Simulation summary

UPt2Al3 (P6/mmm, #191) by HSE06 (remark: not the ground state) -> net magnetic moment μ 0.4 μB per atom